## Ag2AlGaCl2Br6 (P1)
PBEsol+D3(BJ) results
remark: doubtful: it includes the strain energy of another functional's geometry
enthalpy of mixing ΔH_mix from the P1 end members AgGaClBr₃ and AgAlClBr₃: -0.295 meV/atom